First-principles data

When the Si-Si bond of the silicon cluster model SiF3-SiF3 undergoing oxidation by H2O2 in aqueous solution (3 further explicit waters, etchant at 1 mol/L, multistep oxidation) is calculated with r²SCAN-D4/SMD//B3LYP-D4 (remark: this method missed its lab check; no saddle was found, so a constrained structure stands in for it), the free-energy change at 25 °C on going from the separated reactants to the sixth transition state (cleavage of the Si-O bond) is -5.1 kJ/mol.